Calculated properties

Within PET-OMat-S (machine-learned potential), the (11-20) surface of CdZnSeTe (R3m) (6.4 Å film) is found to have a surface formation energy of 0.26 J/m2.
In the lab, CuCl (F-43m) shows a band gap of 3.4 eV (direct). Within PBE, wurtzite CuCl (P63mc) is found to have a calculated minimum direct energy gap of 0.695 eV.